* lanthanum nickel silicide (La$_2$Ni$_3$Si$_2$), film, in (001) orientation,, ≈12-Å-thick layer with the outermost Ni substituted by Cu, indices in the ordered crystal's lattice basis: r2SCAN meta-GGA density of states within about 0.2 eV of the Fermi level 0.739 states/eV per atom
* GaAl$_2$P$_2$As [Cm], neutral Ga interstitial, 36-atom supercell, elemental reference states: DFT (PBEsol) formation energy 3.0 eV
* MgInSnBi, (110) film, about 7 Å thick (on the ordered crystal's own axes), with Pb for the outermost In: HSE06 hybrid DFT calculated band gap 0.0 eV
* cobalt iodide (CoI$_3$) [C2/m], Br substituting for I (site 1 of 2), substitution level 1/24: DFT-LDA calculated widest gap near the Fermi level 0.468 eV, calculated gap between filled and empty levels 0.468 eV
* W2Ir9Pd [P4/mmm], neutral Pd vacancy, 48-atom cell: r2SCAN meta-GGA density of states within about 0.4 eV of the Fermi level 0.649 states/eV per atom
* TiNbW₂N₄ [Amm2], O on the N site (O_N) (next to 2 Nb, 1 Ti and 3 W), substituted fraction x = 1/12: r2SCAN+rVV10 density of states within about 0.4 eV of the Fermi level 0.345 states/eV per atom
* Ba3Sn2 [P43212], (100) surface, 9.8 Å film: MACE-MPA-0+D3(BJ) (machine-learned potential) surface energy 0.6 J/m²
* In2Ga2SeTe3 [P3m1], Pb substituting for In (site 1 of 2), 1 in 8: OFR2 (remark: doubtful: the moment doesn't fit the electron count, so bands are partly filled on this k-mesh) calculated gap between filled and empty levels 0.000 eV
* Hf$_4$Zr$_2$CN$_5$ [C2/m], O substituting for N (site 2 of 3), substitution level 1/15: DFT-LDA (remark: doubtful: it includes the strain energy of another functional's geometry) substitution energy -1.1 eV
* Mo$_2$CoNi intermetallic [I4/mmm], (100) slab, 7.4 Å thick: DFT (PBEsol) density of states within about 0.2 eV of the Fermi level 0.938 states/eV per atom, spin polarisation near the Fermi level 0.31 %, largest spin moment on one atom 0.535 μB
* Nb$_4$WC$_2$N$_3$ [P$\bar{6}$m2]: DFT (PBEsol) density of states within about 0.4 eV of the Fermi level 0.335 states/eV per atom
* barium vanadium fluoride (BaVF$_6$) [R$\bar{3}$]: r2SCAN+SOC largest spin moment on one atom 0.960 μB, largest orbital moment on one atom, in size 0.002 μB